DFT results

ZrTi2N(100) surface (space group #12), slab: large
functional: r2SCAN
F adsorption energy (r2SCAN): -3.059 eV

HfFeSi(210) surface (space group #62), slab: large
functional: r2SCAN
F adsorption energy (r2SCAN): -1.79 eV

Zr2Sb(112) surface (space group #139), slab: large
functional: r2SCAN
F adsorption energy (r2SCAN): -2.914 eV

PrPdAl (space group P-62m)
functional: r2SCAN
remark: −2.70 eV on another face
F adsorption energy (r2SCAN): -2.501 eV

Zr3Sn4Sb2(001) surface (space group #5), slab: large
functional: r2SCAN
F adsorption energy (r2SCAN): -2.017 eV

Zr6CO2 (space group P-31m), (0001) surface
functional: r2SCAN
F adsorption energy (r2SCAN): -2.925 eV

C15b MgCu4Sn
functional: r2SCAN
remark: −1.58 eV and −1.37 eV on other faces
F adsorption energy (r2SCAN): -0.965 eV

Zr4TiN5(001) surface (space group #87)
functional: r2SCAN
F adsorption energy (r2SCAN): -2.501 eV

Mn2Al(001) surface (space group #139)
functional: r2SCAN
F adsorption energy (r2SCAN): -1.928 eV

D023 TiAl3 (space group I4/mmm), (114) surface, slab: large
functional: r2SCAN
F adsorption energy (r2SCAN): -1.703 eV

Fe5Si(01-12) surface (space group #164)
functional: r2SCAN
F adsorption energy (r2SCAN): -1.232 eV

Cu13Ge2 (space group #12), slab: large
functional: r2SCAN
F adsorption energy (r2SCAN): -0.435 eV

MgAl2Si2(10-11) surface (space group #164), slab: large
functional: r2SCAN
F adsorption energy (r2SCAN): -1.88 eV

ZrTi(111) surface (space group #51)
functional: r2SCAN
F adsorption energy (r2SCAN): -2.842 eV

LaPd8Cu4(100) surface (space group #139)
functional: r2SCAN
F adsorption energy (r2SCAN): -1.147 eV

Ti3Pt(210) surface (space group #223)
functional: r2SCAN
F adsorption energy (r2SCAN): -3.09 eV

ZrInSn (space group Cmcm), (131) surface, slab: large
functional: r2SCAN
F adsorption energy (r2SCAN): -1.968 eV

ZrNbGa (space group I4/mmm), (001) surface
functional: r2SCAN
F adsorption energy (r2SCAN): -2.315 eV

MgNi2O4 (space group I41/amd), (001) surface
functional: r2SCAN
F adsorption energy (r2SCAN): 0.943 eV

HfTiZnN(0001) surface (space group #186), slab: large
functional: r2SCAN
F adsorption energy (r2SCAN): -2.816 eV

Zr8C4O(100) surface (space group #115)
functional: r2SCAN
F adsorption energy (r2SCAN): -2.817 eV

hcp zirconium(0001) surface, slab: large
functional: r2SCAN
F adsorption energy (r2SCAN): -3.07 eV

CaAl2Ge2 (space group P-3m1), (10-11) surface
functional: r2SCAN
F adsorption energy (r2SCAN): -1.724 eV

Ti3Re2Au(110) surface (space group #123), slab: large
functional: r2SCAN
F adsorption energy (r2SCAN): -2.118 eV

Ti3GeN(130) surface (space group #63)
functional: r2SCAN
F adsorption energy (r2SCAN): -2.809 eV

Zr2NiGa3(20-1) surface (space group #8)
functional: r2SCAN
F adsorption energy (r2SCAN): -2.206 eV

Mg2AgAl(100) surface (space group #63), slab: large
functional: r2SCAN
F adsorption energy (r2SCAN): -2.369 eV

Fe7Co2(11-20) surface (space group #164)
functional: r2SCAN
F adsorption energy (r2SCAN): -1.368 eV

Hf2ZnSb3(001) surface (space group #115)
functional: r2SCAN
F adsorption energy (r2SCAN): -1.041 eV

Hf3Zr5N8(01-12) surface (space group #166)
functional: r2SCAN
F adsorption energy (r2SCAN): -2.605 eV

Zr19C18O(23-52) surface (space group #148)
functional: r2SCAN
F adsorption energy (r2SCAN): -1.558 eV

HfPtGe(210) surface (space group #62)
functional: r2SCAN
F adsorption energy (r2SCAN): -1.981 eV